Simulation summary

monoclinic Cd2Si2SbPAs2 (C2, No. 5)
functional: PET-OMat-S+D3(BJ) (machine-learned potential)
shear modulus (Hill average): 31.25 GPa
Young's modulus (Hill average): 80.66 GPa
highest zone-centre vibration of the computed cell: 457.8 cm⁻¹
energy of mixing from CdSiPAs and CdSiSbAs in the I212121 structure: -1.204 meV/atom
Poisson's ratio (Hill average): 0.290
longitudinal speed of sound in a polycrystal: 4.616 km/s

2H-barium nickelate (P63/mmc, No. 194)
functional: PET-OMAD-S (machine-learned potential)
shear modulus (Hill average): 20.68 GPa
Young's modulus (Hill average): 57.63 GPa
elastic constant C11: 160.9 GPa
elastic constant C12: 65.67 GPa
elastic constant C13: 31.45 GPa
elastic constant C33: 237.7 GPa

trigonal Cu3Ca2 (P-3m1, No. 164)
functional: PET-MAD-S 1.6 (machine-learned potential)
shear modulus (Hill average): 19.42 GPa
Young's modulus (Hill average): 49.88 GPa
elastic constant C11: 94.64 GPa
elastic constant C12: 42.41 GPa
elastic constant C13: 11.06 GPa
elastic constant C33: 54.19 GPa

tetragonal InNiRh2C (P4/mmm, No. 123)
functional: HSE03
shear modulus (Hill average): 69.85 GPa
Young's modulus (Hill average): 190.1 GPa
elastic constant C11: 393.7 GPa
elastic constant C12: 173.1 GPa
elastic constant C13: 154.6 GPa
elastic constant C33: 309.1 GPa

triclinic GaIn3Se4Te4 (P1, No. 1)
functional: PET-MAD-S 1.6+D3(BJ) (machine-learned potential)
shear modulus (Hill average): 13.96 GPa
Young's modulus (Hill average): 36.42 GPa
highest zone-centre vibration of the computed cell: 224.3 cm⁻¹
Poisson's ratio (Hill average): 0.305
longitudinal speed of sound in a polycrystal: 2.928 km/s
transverse speed of sound in a polycrystal: 1.552 km/s

Cs2I3Br (Cm)
functional: r2SCAN meta-GGA
shear modulus (Hill average): 2.56 GPa
Young's modulus (Hill average): 6.98 GPa
Poisson's ratio (Hill average): 0.361
longitudinal speed of sound in a polycrystal: 1.802 km/s
transverse speed of sound in a polycrystal: 0.840 km/s
elastic Debye temperature: 73.87 K

In2SbSe (C2/m)
functional: PET-MAD-S 1.6 (machine-learned potential)
shear modulus (Hill average): 30.23 GPa
Young's modulus (Hill average): 76.46 GPa
Poisson's ratio (Hill average): 0.265
longitudinal speed of sound in a polycrystal: 3.741 km/s
transverse speed of sound in a polycrystal: 2.116 km/s
elastic Debye temperature: 235.1 K

Ba2YTaO6 (I4/m)
functional: DFT (PBEsol)
shear modulus (Hill average): 64.88 GPa
Young's modulus (Hill average): 169.6 GPa
elastic constant C11: 237.5 GPa
elastic constant C12: 95.78 GPa
elastic constant C13: 87.05 GPa
elastic constant C33: 307.6 GPa

tetragonal TaSrNO2 (I4cm, No. 108)
functional: HSE06 hybrid DFT
shear modulus (Hill average): 103.6 GPa
Young's modulus (Hill average): 250.2 GPa
elastic constant C11: 311.7 GPa
elastic constant C12: 88.73 GPa
elastic constant C13: 89.40 GPa
elastic constant C33: 172.7 GPa

Tl2ZnSiTe4 (I-42m)
functional: DFT (PBEsol)
shear modulus (Hill average): 15.14 GPa
Young's modulus (Hill average): 38.63 GPa
elastic constant C11: 41.15 GPa
elastic constant C12: 20.47 GPa
elastic constant C13: 18.19 GPa

Ra2Sn (Fm-3m)
functional: PET-MAD-S 1.6 (machine-learned potential)
shear modulus (Hill average): 13.38 GPa
Young's modulus (Hill average): 32.67 GPa
elastic constant C11: 44.59 GPa
elastic constant C12: 7.02 GPa
elastic constant C44: 10.63 GPa
Poisson's ratio (Hill average): 0.221

monoclinic TaVC2 (C2/m, No. 12)
functional: PET-MAD-S 1.6 (machine-learned potential)
shear modulus (Hill average): 149.6 GPa
Young's modulus (Hill average): 369.5 GPa
Poisson's ratio (Hill average): 0.235
longitudinal speed of sound in a polycrystal: 6.401 km/s
transverse speed of sound in a polycrystal: 3.767 km/s
elastic Debye temperature: 575.4 K

orthorhombic Zn3Ni6VTa2 (Cmmm, No. 65)
functional: PET-OMat-S (machine-learned potential)
shear modulus (Hill average): 69.04 GPa
Young's modulus (Hill average): 182.3 GPa
highest zone-centre vibration of the computed cell: 254.6 cm⁻¹
energy of mixing from VNi2Zn and TaNi2Zn in the P4/mmm structure: -6.172 meV/atom
Poisson's ratio (Hill average): 0.320
longitudinal speed of sound in a polycrystal: 5.010 km/s

monoclinic Sr4PSbI2 (P2/m, No. 10)
functional: r2SCAN meta-GGA
shear modulus (Hill average): 16.94 GPa
Young's modulus (Hill average): 42.12 GPa
Poisson's ratio (Hill average): 0.243
longitudinal speed of sound in a polycrystal: 3.457 km/s
transverse speed of sound in a polycrystal: 2.014 km/s
elastic Debye temperature: 198.5 K

TaNb3C2 (Pmc21)
functional: PET-OMat-S (machine-learned potential)
shear modulus (Hill average): 103.8 GPa
Young's modulus (Hill average): 271.2 GPa
highest zone-centre vibration of the computed cell: 639.6 cm⁻¹
energy of mixing from Nb2C and Ta2C in the Pnma structure: 3.507 meV/atom
Poisson's ratio (Hill average): 0.306
longitudinal speed of sound in a polycrystal: 6.276 km/s

AgIn2AsTe2 (I-4m2)
functional: PET-OMAD-S (machine-learned potential)
shear modulus (Hill average): 17.42 GPa
Young's modulus (Hill average): 46.18 GPa
Poisson's ratio (Hill average): 0.325
longitudinal speed of sound in a polycrystal: 3.384 km/s
transverse speed of sound in a polycrystal: 1.722 km/s
elastic Debye temperature: 182.0 K

tetragonal Ga3PtMg (I4mm, No. 107)
functional: MACE-MPA-0 (machine-learned potential)
shear modulus (Hill average): 20.10 GPa
Young's modulus (Hill average): 55.24 GPa
elastic constant C11: 80.30 GPa
elastic constant C12: 66.75 GPa
elastic constant C13: 54.89 GPa
elastic constant C33: 163.1 GPa

monoclinic Sn2Cd2P3As (C2, No. 5)
functional: DFT (PBEsol)
shear modulus (Hill average): 28.50 GPa
Young's modulus (Hill average): 74.14 GPa
highest zone-centre vibration of the computed cell: 330.7 cm⁻¹
Poisson's ratio (Hill average): 0.301
longitudinal speed of sound in a polycrystal: 4.441 km/s
transverse speed of sound in a polycrystal: 2.371 km/s

YZr3Al8 (P3m1)
functional: MACE-MPA-0 (machine-learned potential)
shear modulus (Hill average): 74.03 GPa
Young's modulus (Hill average): 183.2 GPa
elastic constant C11: 224.2 GPa
elastic constant C12: 67.07 GPa
elastic constant C13: 65.54 GPa
elastic constant C33: 201.5 GPa

rhombohedral Au3K3As2 (R-3m, No. 166)
functional: r2SCAN meta-GGA
shear modulus (Hill average): 9.88 GPa
Young's modulus (Hill average): 26.28 GPa
elastic constant C11: 38.97 GPa
elastic constant C12: 12.56 GPa
elastic constant C13: 20.00 GPa
elastic constant C33: 54.59 GPa

orthorhombic LuY3S3O4 (Amm2, No. 38)
functional: MACE-MPA-0 (machine-learned potential)
shear modulus (Hill average): 45.09 GPa
Young's modulus (Hill average): 116.8 GPa
highest zone-centre vibration of the computed cell: 521.8 cm⁻¹
energy of mixing from Y4S3O4 and Lu4S3O4 in the Amm2 structure: -0.147 meV/atom
Poisson's ratio (Hill average): 0.295
longitudinal speed of sound in a polycrystal: 5.408 km/s

HfTi2MoN4 (P2/m)
functional: PET-OMat-S (machine-learned potential)
shear modulus (Hill average): 127.8 GPa
Young's modulus (Hill average): 330.7 GPa
highest zone-centre vibration of the computed cell: 597.1 cm⁻¹
Poisson's ratio (Hill average): 0.294
longitudinal speed of sound in a polycrystal: 7.133 km/s
transverse speed of sound in a polycrystal: 3.853 km/s

tetragonal NiPtFe2 (I4/mmm, No. 139)
functional: PET-OMat-S (machine-learned potential)
shear modulus (Hill average): 87.57 GPa
Young's modulus (Hill average): 225.3 GPa
elastic constant C11: 222.5 GPa
elastic constant C12: 137.3 GPa
elastic constant C13: 140.9 GPa
elastic constant C33: 322.8 GPa

tetragonal Cr5V3 (P4/mmm, No. 123)
functional: PET-OMat-S (machine-learned potential)
shear modulus (Hill average): 70.28 GPa
Young's modulus (Hill average): 190.1 GPa
elastic constant C11: 383.3 GPa
elastic constant C12: 131.1 GPa
elastic constant C13: 131.9 GPa
elastic constant C33: 374.4 GPa

hexagonal PbSnCrHf6 (P-6, No. 174)
functional: PET-OMat-S (machine-learned potential)
shear modulus (Hill average): 44.12 GPa
Young's modulus (Hill average): 115.4 GPa
highest zone-centre vibration of the computed cell: 273.4 cm⁻¹
energy of mixing from Hf6CrSn2 and Hf6CrPb2 in the P-62m structure: 0.256 meV/atom
Poisson's ratio (Hill average): 0.308
longitudinal speed of sound in a polycrystal: 3.572 km/s

hexagonal Ga5IrSc3 (P-62m, No. 189)
functional: PET-MAD-S 1.6 (machine-learned potential)
shear modulus (Hill average): 65.53 GPa
Young's modulus (Hill average): 160.6 GPa
elastic constant C11: 167.8 GPa
elastic constant C12: 42.75 GPa
elastic constant C13: 67.94 GPa
elastic constant C33: 190.8 GPa

monoclinic ZnN6 (C2, No. 5)
functional: PET-OMAD-S (machine-learned potential)
shear modulus (Hill average): 6.72 GPa
Young's modulus (Hill average): 17.41 GPa
Poisson's ratio (Hill average): 0.296
longitudinal speed of sound in a polycrystal: 3.076 km/s
transverse speed of sound in a polycrystal: 1.655 km/s
elastic Debye temperature: 225.8 K

tetragonal AlCu2Pt (I-4m2, No. 119)
functional: SevenNet-l3i5 (machine-learned potential)
shear modulus (Hill average): 39.99 GPa
Young's modulus (Hill average): 110.7 GPa
elastic constant C11: 192.4 GPa
elastic constant C12: 141.2 GPa
elastic constant C13: 142.6 GPa
elastic constant C33: 194.1 GPa

tetragonal ordered AlP0.4Sb0.6 (I-4m2, No. 119)
functional: SevenNet-l3i5 (machine-learned potential)
shear modulus (Hill average): 26.42 GPa
Young's modulus (Hill average): 69.17 GPa
elastic constant C11: 96.58 GPa
elastic constant C12: 36.97 GPa
elastic constant C13: 47.61 GPa
elastic constant C33: 85.80 GPa

KRb5Br6 (Cm)
functional: PET-OMAD-S+D3(BJ) (machine-learned potential)
shear modulus (Hill average): 6.66 GPa
Young's modulus (Hill average): 17.62 GPa
highest zone-centre vibration of the computed cell: 126.6 cm⁻¹
energy of mixing from RbBr and KBr in the R3m structure: 0.478 meV/atom
Poisson's ratio (Hill average): 0.324
longitudinal speed of sound in a polycrystal: 2.679 km/s

tetragonal Ni2SrSb2 (P4/nmm, No. 129)
functional: PET-OMat-S (machine-learned potential)
shear modulus (Hill average): 11.84 GPa
Young's modulus (Hill average): 33.77 GPa
elastic constant C11: 117.2 GPa
elastic constant C12: 44.97 GPa
elastic constant C13: 62.15 GPa
elastic constant C33: 113.5 GPa

triclinic As7P (P1, No. 1)
functional: r2SCAN+D3(BJ)
shear modulus (Hill average): 18.82 GPa
Young's modulus (Hill average): 47.30 GPa
energy of mixing from P and As in the Cmce structure: 13.44 meV/atom
Poisson's ratio (Hill average): 0.256